First-principles data

Task: estimate the DFT-HSE06 result for Rb3Sc3USe8 in R-3m.
Answer: calculated Eg 2.09 eV